DFT results

Task: estimate the r2SCAN result for the (100) face of PbYb (P4/mmm) (terminated by a half-occupied layer of Yb over Pb).
Answer: work function Φ 2.97 eV

Q: What does r2SCAN give for the (001) face of Hg-1212 (HgCu2CaBa2O6) (terminated by Hg over O)?
A: The work function Φ is 4.83 eV.

Task: estimate the r2SCAN result for the (0001) face of C14 Os2Sm (terminated by Sm over 3 Os).
Answer: work function Φ 1.77 eV

Q: What does r2SCAN give for the (100) face of RhNiAg2O4 (P2/m) (terminated by O over AgNi)?
A: The work function Φ is 5.29 eV.

Task: estimate the r2SCAN result for the (001) face of HfGe2 (Cmcm) (terminated by a half-occupied layer of HfGe2 over HfGe2).
Answer: work function Φ 4.40 eV

Q: What does r2SCAN give for the (111) surface of antiperovskite Mn3IrN (Pm-3m) (ending in Mn3Ir over N)?
A: The work function Φ is 4.52 eV.

Task: estimate the r2SCAN result for the (100) face of Rh4HfY3 (P4/mmm) (terminated by Y3Hf over 4 Rh).
Answer: work function Φ 3.62 eV

Task: estimate the r2SCAN result for the (0001) face of ZnMgY (P-62m) (terminated by Y3Zn over Mg3Zn2).
Answer: work function Φ 3.06 eV

Q: What does r2SCAN+rVV10 give for the (10-10) face of ScBa3Te5 (P6_3/mcm) (terminated by Ba over Te)?
A: The work function Φ is 2.47 eV.

Task: estimate the r2SCAN result for the (010) surface of Hf2Al3 (Fdd2) (ending in Hf over Al).
Answer: work function Φ 3.34 eV

Task: estimate the r2SCAN result for the (101) face of BiNi2Y5 (I4/mcm) (terminated by Y over Y and Ni).
Answer: work function Φ 2.64 eV

Q: What does r2SCAN give for the (20-1) face of Ti7Ga2O6 (C2/m) (terminated by O over 2 Ti)?
A: The work function Φ is 3.39 eV.

Q: What does r2SCAN give for the (013) face of Al2InMgBa (Imm2) (terminated by Mg over Al)?
A: The work function Φ is 3.38 eV.

Task: estimate the r2SCAN result for the (111) surface of CuV2S4 (Fd-3m) (ending in half a plane of V over Cu).
Answer: work function Φ 4.76 eV

Q: What does r2SCAN give for the (101) face of T′-PdLa2O4 (terminated by a half-occupied layer of O over La)?
A: The work function Φ is 4.17 eV.

Task: estimate the r2SCAN result for the (11-21) face of Zn3Ni2Sc3 (P-62m) (terminated by Zn over Sc).
Answer: work function Φ 3.69 eV

Task: estimate the r2SCAN result for the (11-1) surface of Mg17GaAl11 (Cm) (ending in half a plane of Mg over 2 Mg, 2 Al, Mg, 2 Mg, Mg and 3 Al).
Answer: work function Φ 3.63 eV

Task: estimate the r2SCAN+rVV10 result for the (001) face of BiBa6Se4 (Cmcm) (terminated by BaBi over Ba).
Answer: work function Φ 2.35 eV

Task: estimate the r2SCAN result for the (100) surface of SrPt4Ag (F-43m) (ending in 2 Pt over Sr).
Answer: work function Φ 4.58 eV

Task: estimate the r2SCAN result for the (11-20) face of Ga2Ru3Hf (P-3m1) (terminated by Ga2Ru3Hf over Ga2Ru3Hf).
Answer: work function Φ 4.57 eV

Task: estimate the r2SCAN result for the (010) face of IrCr2V8 (C2/m) (terminated by IrCr2V8 over IrCr2V8).
Answer: work function Φ 4.77 eV

Q: What does r2SCAN give for the (100) face of Ir5CrMg2B2 (P4/mbm) (terminated by Mg over Ir)?
A: The work function Φ is 4.55 eV.

Task: estimate the r2SCAN result for the (001) face of Ir2Ca2Si (C2/c) (terminated by Ca over Ir).
Answer: work function Φ 2.47 eV

Q: What does r2SCAN give for the (0001) face of GaNiBi2O6 (R3) (terminated by Ni over 3 O)?
A: The work function Φ is 4.94 eV.

Task: estimate the r2SCAN result for the (010) face of V2B3 (Cmcm) (terminated by V over B).
Answer: work function Φ 4.00 eV

Task: estimate the r2SCAN result for the (0001) surface of Al5O8 (P63mc) (ending in Al over 3 O).
Answer: work function Φ 8.56 eV

Q: What does r2SCAN give for the (101) surface of MgTi5O10 (P21/m) (ending in 4 O over MgTiO2)?
A: The work function Φ is 3.37 eV.

Task: estimate the r2SCAN result for the (110) face of Ga12PdY4 (Im-3m) (terminated by 2 Ga over Y2PdGa2).
Answer: work function Φ 4.32 eV

Q: What does r2SCAN give for the (0001) surface of Ni5P2 (P63cm) (ending in 3 Ni over 2 Ni)?
A: The work function Φ is 4.68 eV.

Task: estimate the r2SCAN result for the (11-20) face of IrSc6Sb2 (P-62m) (terminated by 2 Sc over IrSb2).
Answer: work function Φ 3.26 eV

Task: estimate the r2SCAN result for the (11-20) face of RuCa3O6 (R-3) (terminated by a half-occupied layer of O over 2 Ca, 2 O and Ca).
Answer: work function Φ 4.23 eV

Q: What does r2SCAN give for the (131) face of Sn2CuPr (Cmcm) (terminated by Cu over Sn)?
A: The work function Φ is 3.98 eV.